Compound; Space group; System; Method; Remark; Result; measured
barium yttrium indium telluride (Ba2YInTe5); Cmc21; -; r2SCAN+rVV10; -; "volumetric mass density 5.66 g/cm³; energy relative to competing phases -9 meV per atom; energy of cohesion 4.22 eV per atom"; -
magnesium aluminum oxide (MgAl2O4); P4122; -; HSE06 hybrid DFT; -; calculated minimum direct band gap 7.09 eV; -
CdCu2SiSe3S; Cm; -; r2SCAN+rVV10; -; ΔE for the lowest-energy site swap of two unlike atoms 0.39 eV; -
tantalum cobalt boride (TaCoB2); Pnma; (210) surface; RPBE; -; ΔE_N (RPBE) -1.09 eV; -
Cs3BaCu4(SO4)8; P1; -; r2SCAN+U; the magnetic order is undecided; "maximum local magnetic moment 1.03 μ_B; saturation magnetization 0.05 T; ferromagnetic stabilization energy relative to the lowest competing magnetic order -6 meV per magnetic atom"; -
Ti4GeN3; P63/mmc; (10-10) surface, slab: large; r2SCAN meta-GGA; -; "r²SCAN ΔE_ads(H) -0.07 eV; r²SCAN ΔE_ads(N) -1.01 eV; r2SCAN-calculated ΔΔE_ads(H − N) 0.939 eV"; -
intermetallic LuAuAl; Pnma; -; r2SCAN meta-GGA; -; net spin moment 0.00 μB/atom; -
Y2RhGa; P21/m; -; r2SCAN+rVV10; -; net spin moment 0.00 μB/atom; -
Ca2Cu7Al3; P2/m; -; r2SCAN meta-GGA; -; volume 15.7 Å^3/atom; -
intermetallic Sc3Ni2In3; P-62m; -; RPBE; -; "ΔE_H (RPBE) -0.756 eV; DFT-RPBE CO adsorption energy -1.55 eV; RPBE ΔΔE_ads (H − CO) 0.79 eV"; -
calcium ferrite-type CaAl2O4; Pnma; -; r2SCAN+rVV10; -; ΔH_f -3.38 eV per atom; CaAl2O4 (orthorhombic): formation enthalpy = -2326 kJ/mol
Zn2P2S6; C2/m; -; r2SCAN+rVV10; -; "volumetric mass density 3.23 g/cm³; energy relative to competing phases -3 meV per atom; energy of cohesion 3.42 eV per atom"; density = 3.207 g/cm³ (monoclinic, calculated from lattice parameters, X-ray)